First-principles data

When MgPb$_4$Se$_4$S (Immm) is calculated with DFT-PBEsol, the formation energy is -0.66 eV per atom.
We ran DFT (r2SCAN) on Li5YO4 (C2/m) and found that its formation energy is -2.27 eV per atom.
We ran hybrid DFT (HSE06) on SrAgZnAl$_2$ (Imm2) (remark: doubtful: it includes the strain energy of another functional's geometry) and found that its formation energy is -0.22 eV per atom.
When zirconium monosulfide (P-62m) is calculated with RPA@r2SCAN, the formation energy is -1.59 eV per atom.